Calculations on an O atom (bonded to 1 In, 1 Ga and 1 Zn; 1.87 Å from the defect) at interstitial H (charge -1; as a hydroxyl; nearest metals Ga at 2.4 Å, In at 2.6 Å, Ga at 2.7 Å, Zn at 2.8 Å and In at 3.3 Å) in amorphous-phase InGaZnO₄ with r2SCAN (remark: not checked against measurements; a learned potential made the glass; it may ionize in a larger cell; metals trap two of the electrons, and in HSE06 such forms are almost never as stable as charge +1; without the cell's charged background, about 0.2 eV higher per unit of positive charge; with the core hole its sign may differ) yield an O 1s XPS binding energy shift (initial-state approximation) referenced to the mean of all O sites in the defect-free film of 0.15 eV and a defect-induced initial-state shift in the O 1s binding energy of the same atom of 0.27 eV.